DFT results

Calculations on Ta2NbCN2 in Ama2 with r²SCAN yield an intrinsic resistivity at 300 K of 27.4 micro-ohm cm.

With PBEsol, we obtain for Hf3TiCN3 in P4mm an intrinsic resistivity at 300 K of 28.3 micro-ohm cm.

Calculations on tetragonal TiAgZnIn in P4mm, #99 with r²SCAN yield an intrinsic resistivity at 300 K of 21.6 micro-ohm cm.

With PBEsol, we obtain for TiNbMo6 in Amm2 an intrinsic resistivity at 300 K of 6.0 micro-ohm cm.

Calculations on Sc2OS in R-3m with PBEsol (remark: doubtful) yield an intrinsic resistivity at 300 K of 69.5 micro-ohm cm.

With PBEsol, we obtain for trigonal Nb<sub>2</sub>Mo<sub>2</sub>CN<sub>3</sub> in P3m1, #156 an intrinsic resistivity at 300 K of 16.4 micro-ohm cm.

With r²SCAN, we obtain for orthorhombic Nb<sub>3</sub>Mo<sub>5</sub> in Fmmm, #69 an intrinsic resistivity at 300 K of 5.0 micro-ohm cm.

With r²SCAN, we obtain for tetragonal V<sub>2</sub>PdCu in P4/mmm, #123 (in the unit cell of V<sub>2</sub>NiCu) an intrinsic resistivity at 300 K of 18.9 micro-ohm cm.

Calculations on hexagonal Ti<sub>6</sub>AgSb<sub>2</sub> in P-62m, #189 with PBEsol yield an intrinsic resistivity at 300 K of 74.3 micro-ohm cm.

Calculations on rhombohedral LiNiTe<sub>2</sub> in R-3m, #166 with PBEsol yield an intrinsic resistivity at 300 K of 35.0 micro-ohm cm.

Calculations on Hf2CB in I41/amd with PBEsol yield an intrinsic resistivity at 300 K of 8.2 micro-ohm cm.

Calculations on hexagonal Ti<sub>4</sub>Ni<sub>3</sub> in P6/mmm, #191 with PBEsol yield an intrinsic resistivity at 300 K of 36.6 micro-ohm cm.

Calculations on tetragonal BaCaMg in I4mm, #107 with PBEsol yield an intrinsic resistivity at 300 K of 42.8 micro-ohm cm.

Calculations on tetragonal TaZrWMo in P4mm, #99 with r²SCAN yield an intrinsic resistivity at 300 K of 17.2 micro-ohm cm.

With PBEsol, we obtain for ZrMoW4 in F-43m (remark: doubtful) an intrinsic resistivity at 300 K of 113.7 micro-ohm cm.

With PBEsol, we obtain for ScZrPSe in R3m (remark: doubtful) an intrinsic resistivity at 300 K of 40.2 micro-ohm cm.

With r²SCAN, we obtain for orthorhombic TiPtNi<sub>2</sub> in Cmcm, #63 an intrinsic resistivity at 300 K of 25.1 micro-ohm cm.

With r²SCAN, we obtain for tetragonal ordered Hf<sub>1.5</sub>Ti<sub>0.5</sub>CN in P4/mmm, #123 an intrinsic resistivity at 300 K of 20.1 micro-ohm cm.

With PBEsol, we obtain for W4Al3 in I4/mmm an intrinsic resistivity at 300 K of 73.0 micro-ohm cm.

With r²SCAN, we obtain for tetragonal Ti<sub>2</sub>ZnGa in I4/mmm, #139 (in the unit cell of Ti<sub>2</sub>ZnSn) an intrinsic resistivity at 300 K of 31.7 micro-ohm cm.

Calculations on hexagonal ordered LaNiAs<sub>0.5</sub>P<sub>0.5</sub> in P-6m2, #187 with PBEsol yield an intrinsic resistivity at 300 K of 37.5 micro-ohm cm.

With PBEsol, we obtain for fcc gold (-3% equibiaxial strain in (111)) an intrinsic resistivity at 300 K of 2.1 micro-ohm cm. Experimentally, unstrained Au (Fm-3m) has a resistivity of 2.4 μΩ cm (300 K).

Calculations on orthorhombic Mo<sub>2</sub>PtAg in Pmm2, #25 with r²SCAN yield an intrinsic resistivity at 300 K of 22.3 micro-ohm cm.

Calculations on tetragonal HfTiAgCu in P4mm, #99 with r²SCAN yield an intrinsic resistivity at 300 K of 19.3 micro-ohm cm.